diffusion Monte Carlo on cohesion (with LDA's fixed nodes) predicts that magnesium orthotellurate (R-3) has an E<sub>coh</sub> (DMC) of 4.57 eV atom⁻¹. diffusion Monte Carlo on cohesion (with LDA's fixed nodes) predicts that Ca<sub>7</sub>Zr<sub>3</sub>Sb<sub>2</sub>O<sub>18</sub> (P1) has an E<sub>coh</sub> (DMC) of 6.07 eV atom⁻¹.